Crystal	Symmetry	System	Theory	Remark	Result	observed
Hf4VC5	No. 166	Va_Hf^{0} (site 1 of 2), 30-atom supercell, referenced to the pure elements	HSE06	doubtful: it includes the strain energy of another functional's geometry	formation energy 10.59 eV	-
magnesium orthosilicate (Mg2SiO4)	No. 227	Pb_Mg, 1/8 substitution	HSE06	-	theoretical widest gap near the Fermi level 3.075 eV; theoretical gap between filled and empty levels 3.075 eV	undoped Mg2SiO4 (forsterite, Pnma): band gap = 8.7 eV (300 K, normal-incidence specular reflectance)
(100)-oriented SrTaIr surface	No. 129	film thickness 11.3 Å	HSE06	-	theoretical band gap 0.00 eV	-
(100)-oriented Ba2CdB2O6 surface	No. 12	film thickness 12.7 Å	HSE06	-	surface energy 0.69 J/m2	-
Ag3SbF12	No. 2	V_F^{0} (site 2 of 6), 32-atom supercell, referenced to the pure elements	SevenNet-0+D3(BJ) (machine-learned potential)	-	formation energy 1.44 eV	-
Ni2PtF8	-	(001) film, with a thickness of about 8 Å, orientation given in the ordered crystal's own axes	HSE06	not the ground state	ionization potential 8.86 eV	-
Ca2In4O7N	No. 1	large pair separation	HSE06	-	theoretical gap between filled and empty levels 1.632 eV; net spin moment of the cell 2 μB; largest spin moment on one atom 0.700 μB	-
Ir2CuZn5	I4/mmm	Cd substituting for Zn (next to 2 Cu, 4 Ir and 6 Zn), 1 in 20	HSE06	-	density of states within about 0.4 eV of the Fermi level 0.274 states/eV per atom	-